Simulation summary

The (100) surface of Pb5S2Se3 (Immm) (8.5 Å film) was studied in DFT-HSE06, where its average distance from each atom to its closest neighbor equals 2.785 Å, its film thickness measured between the outermost atomic centers equals 6.523 Å and its smallest interatomic separation equals 2.717 Å.
SnPbSSe (010) (P21/m, monoclinic) (6.3 Å thin film) was studied in DFT-HSE06, where its average distance from each atom to its closest neighbor equals 2.625 Å, its film thickness measured between the outermost atomic centers equals 4.174 Å and its smallest interatomic separation equals 2.392 Å.
AgAsO3 (110) (C2/m, monoclinic) (12.2 Å thin film) was studied in DFT-PBEsol, where its average distance from each atom to its closest neighbor equals 1.907 Å, its film thickness measured between the outermost atomic centers equals 11.91 Å and its smallest interatomic separation equals 1.676 Å.
Al2Ga3InP6 (100) (C2, monoclinic) (17.6 Å thin film) was studied in DFT-HSE06, where its average distance from each atom to its closest neighbor equals 2.368 Å, its film thickness measured between the outermost atomic centers equals 16.32 Å and its smallest interatomic separation equals 2.324 Å.
Within DFT-r2SCAN, Pt2CaGeSi (100) (P4/nmm, tetragonal) (12.7 Å thin film) is found to have an average distance from each atom to its closest neighbor of 2.538 Å, a film thickness measured between the outermost atomic centers of 11.13 Å and a smallest interatomic separation of 2.341 Å.
NbZr4C4 (001) (I4/m, tetragonal) (9.3 Å thin film) was studied in DFT-r2SCAN, where its average distance from each atom to its closest neighbor equals 2.221 Å, its film thickness measured between the outermost atomic centers equals 7.102 Å and its smallest interatomic separation equals 2.190 Å.
fluorite-type nickel disilicide (311) (19.5 Å thin film) was studied in DFT-r2SCAN, where its average distance from each atom to its closest neighbor equals 2.296 Å, its film thickness measured between the outermost atomic centers equals 18.44 Å and its smallest interatomic separation equals 2.232 Å.
Within DFT-r2SCAN, Sc6CN2 (100) (C2/m, monoclinic) (13.7 Å thin film) is found to have an average distance from each atom to its closest neighbor of 2.209 Å, a film thickness measured between the outermost atomic centers of 11.54 Å and a smallest interatomic separation of 2.163 Å.
Within DFT-r2SCAN, Ag4AuPd (010) (C2/m, monoclinic) (6.1 Å thin film) is found to have an average distance from each atom to its closest neighbor of 2.833 Å, a film thickness measured between the outermost atomic centers of 4.099 Å and a smallest interatomic separation of 2.818 Å.
Within DFT-r2SCAN, the (110) surface of Fe4PtPd2Ni3 (P4mm) (7.4 Å film) is found to have an average distance from each atom to its closest neighbor of 2.464 Å, a film thickness measured between the outermost atomic centers of 5.903 Å and a smallest interatomic separation of 2.373 Å.
A sheet of Sn2PtS6 (R-3) (1 layer) was studied in HSE06+D3, where its average distance from each atom to its closest neighbor equals 2.414 Å, its vertical height h between the lowest and highest atoms equals 2.758 Å and its lattice constant a equals 6.228 Å.
Within DFT-r2SCAN, SnPd2La2 (101) (P4/mbm, tetragonal) (12.2 Å thin film) is found to have an average distance from each atom to its closest neighbor of 2.867 Å, a film thickness measured between the outermost atomic centers of 11.42 Å and a smallest interatomic separation of 2.696 Å.
The (100) surface of MoCr3Rh4 (I4/mmm) (7.5 Å film) was studied in DFT-PBEsol (remark: not the ground state; doubtful), where its average distance from each atom to its closest neighbor equals 2.542 Å, its film thickness measured between the outermost atomic centers equals 5.651 Å and its smallest interatomic separation equals 2.506 Å.
GaRu2W (110) (P4/mmm, tetragonal) (4.2 Å thin film) was studied in DFT-r2SCAN, where its average distance from each atom to its closest neighbor equals 2.547 Å, its film thickness measured between the outermost atomic centers equals 2.469 Å and its smallest interatomic separation equals 2.503 Å.
Within DFT-r2SCAN, the (001) surface plane of Ni2B (dinickel boride) (Pnma, orthorhombic) (12.5 Å thin film) is found to have an average distance from each atom to its closest neighbor of 2.044 Å, a film thickness measured between the outermost atomic centers of 11.18 Å and a smallest interatomic separation of 1.988 Å.
The (001) surface of CaInF6 (Fm-3m) (12.9 Å film) was studied in DFT-r2SCAN, where its average distance from each atom to its closest neighbor equals 2.086 Å, its film thickness measured between the outermost atomic centers equals 12.78 Å and its smallest interatomic separation equals 2.058 Å.
The (11-20) surface of La3P2 (R-3m) (4.1 Å film) was studied in DFT-r2SCAN, where its average distance from each atom to its closest neighbor equals 2.794 Å, its film thickness measured between the outermost atomic centers equals 1.867 Å and its smallest interatomic separation equals 2.781 Å.
Within DFT-r2SCAN, Ag5Au4 (110) (I4/mmm, tetragonal) (18.3 Å thin film) is found to have an average distance from each atom to its closest neighbor of 2.883 Å, a film thickness measured between the outermost atomic centers of 16.48 Å and a smallest interatomic separation of 2.862 Å.
ullmannite-type BiIrSe (001) (9.4 Å thin film) was studied in DFT-HSE06, where its average distance from each atom to its closest neighbor equals 2.506 Å, its film thickness measured between the outermost atomic centers equals 8.015 Å and its smallest interatomic separation equals 2.366 Å.
The (10-10) surface of Y3MnAl3Ge2 (P-62m) (11.9 Å film) was studied in DFT-r2SCAN (remark: not the ground state), where its average distance from each atom to its closest neighbor equals 2.742 Å, its film thickness measured between the outermost atomic centers equals 10.87 Å and its smallest interatomic separation equals 2.638 Å.
Within DFT-PBEsol, a (010) film of NbPd2 (about 10 Å thick, with Ag for the outermost Pd) is found to have an average distance from each atom to its closest neighbor of 2.740 Å, a vertical height h between the lowest and highest atoms of 8.147 Å and a separation between a replacement atom and the closest atom in the rest of the thin film of 2.788 Å.
A (101) film of Sn2Rh (approximately 11 Å thick, with Ga on the outermost Sn sites) was studied in DFT-PBEsol, where its average distance from each atom to its closest neighbor equals 2.663 Å, its vertical height h between the lowest and highest atoms equals 8.604 Å and its separation between a replacement atom and the closest atom in the rest of the thin film equals 2.599 Å.
A (010) film of Pt2B (approximately 8 Å thick, with Au on the outermost Pt sites) was studied in DFT-PBEsol, where its average distance from each atom to its closest neighbor equals 2.121 Å, its vertical height h between the lowest and highest atoms equals 7.475 Å and its separation between a replacement atom and the closest atom in the rest of the thin film equals 2.176 Å.
The (110) surface of orthorhombic NiGe (Pnma) (8.7 Å film) was studied in DFT-PBEsol, where its average distance from each atom to its closest neighbor equals 2.288 Å, its film thickness measured between the outermost atomic centers equals 7.845 Å and its smallest interatomic separation equals 2.237 Å.
Within DFT-PBEsol, the (001) surface of MnAlSi (P4/nmm) (11.4 Å film) is found to have an average distance from each atom to its closest neighbor of 2.462 Å, a film thickness measured between the outermost atomic centers of 9.298 Å and a smallest interatomic separation of 2.400 Å.
Within DFT-HSE06, the (001) surface of Al2O3 (P21/c) (5.0 Å film) is found to have an average distance from each atom to its closest neighbor of 1.761 Å, a film thickness measured between the outermost atomic centers of 4.597 Å and a smallest interatomic separation of 1.681 Å.
Within DFT-PBEsol, Ni5Ge (010) (Cmmm, orthorhombic) (15.5 Å thin film) is found to have an average distance from each atom to its closest neighbor of 2.437 Å, a film thickness measured between the outermost atomic centers of 13.70 Å and a smallest interatomic separation of 2.412 Å.
CaGeSeO6 (11-20) (P312, trigonal) (9.8 Å thin film) was studied in DFT-HSE06, where its average distance from each atom to its closest neighbor equals 1.810 Å, its film thickness measured between the outermost atomic centers equals 9.252 Å and its smallest interatomic separation equals 1.620 Å.
Within DFT-PBEsol, a (001) film of InAu3 (approximately 10 Å thick, with Sb on the outermost In sites) is found to have an average distance from each atom to its closest neighbor of 2.846 Å, a vertical height h between the lowest and highest atoms of 8.403 Å and a separation between a replacement atom and the closest atom in the rest of the thin film of 2.864 Å.
ordered Ba0.75Sr0.25 (001) (Cmcm, orthorhombic) (6.8 Å thin film) was studied in DFT-r2SCAN, where its average distance from each atom to its closest neighbor equals 4.148 Å, its film thickness measured between the outermost atomic centers equals 3.535 Å and its smallest interatomic separation equals 4.127 Å.
Ag2SrS2 (0001) (P-3m1, trigonal) (13.8 Å thin film) was studied in DFT-HSE06, where its average distance from each atom to its closest neighbor equals 2.681 Å, its film thickness measured between the outermost atomic centers equals 11.68 Å and its smallest interatomic separation equals 2.546 Å.
Hg2NaRbBr6 (11-20) (R-3, rhombohedral) (10.7 Å thin film) was studied in DFT-PBEsol, where its average distance from each atom to its closest neighbor equals 2.699 Å, its film thickness measured between the outermost atomic centers equals 10.24 Å and its smallest interatomic separation equals 2.501 Å.